DFT results

Calculations on a surface N atom (bonded to 4 Ga; 2.8 Å below the surface's top heavy atom; one of 12 alike) of GaN(0001), with three Cl for every four top Ga atoms with r2SCAN+rVV10 (remark: the slab has an unscreened polarization field) yield a shortest bond length N-Ga of 1.94 Å and a longest bond length N-Ga of 1.95 Å.